Computed values

ZrAuZn₂ (space group Cmcm, No. 63) by PBEsol -> mean atomic volume 16.5 Å³ per atom
TaMn₂S₆ (space group C2/m, No. 12) by r2SCAN+rVV10 -> mean atomic volume 18.7 Å³ per atom
Ti3FeRu5Si3 (space group Imm2) by PBEsol -> mean atomic volume 12.8 Å³ per atom
Re3Fe3Ga2 (space group Pmmm) by PBEsol -> mean atomic volume 13.2 Å³ per atom
WIrRh (space group P21/m) by PBEsol -> mean atomic volume 14.3 Å³ per atom
MnCoPd₂Ni₆ (space group C2, No. 5) by PBEsol -> mean atomic volume 11.5 Å³ per atom
BiSb₂GaTe₆ (space group P1, No. 1) by rVV10 -> mean atomic volume 34.3 Å³ per atom
BaSrBi₂NiTe₂O₁₂ (space group R3, No. 146) by r²SCAN -> mean atomic volume 13.2 Å³ per atom
Ni₂GaS₃ (space group Cc, No. 9) by r2SCAN+rVV10 -> mean atomic volume 16.8 Å³ per atom
ordered SnNi₂Se₀.₅S₂.₅ (space group Cm, No. 8) by SevenNet-l3i5 (machine-learned potential) (remark: doubtful: it relaxed to a cell whose proportions differ from the given one's by over 8%) -> mean atomic volume 18.9 Å³ per atom
SrScPt₂Zn (space group I4̄m2, No. 119) by PET-MAD-S 1.6 (machine-learned potential) -> mean atomic volume 21.2 Å³ per atom
NbV₄W₅ (space group P4/mmm, No. 123) by SevenNet-0 (machine-learned potential) -> mean atomic volume 15.3 Å³ per atom
Mg2Zn8Se8TeS (space group C2) by r²SCAN -> mean atomic volume 23.6 Å³ per atom
ZrNbPd12Sb2 (space group I4/mmm) by PBEsol -> mean atomic volume 15.6 Å³ per atom
In₃AlN₃P (space group P3m1, No. 156) by PBEsol -> mean atomic volume 16.2 Å³ per atom
Li₃Ca₂Sc₃ (space group Amm2, No. 38) by HSE12s -> mean atomic volume 27.0 Å³ per atom